## TiCrAl4Ga2 (P4/mmm)
DFT-r2SCAN results
remark: doubtful: it includes the strain energy of another functional's geometry
enthalpy of mixing ΔH_mix from the P4/mmm end members TiCrAl6 and TiCrGa6: -12.71 meV atom⁻¹

## ordered TiCrAl3.5Ga2.5 (I-42m)
DFT-PBEsol results
remark: doubtful
enthalpy of mixing ΔH_mix from the P4/mmm end members TiCrAl6 and TiCrGa6: -11.42 meV atom⁻¹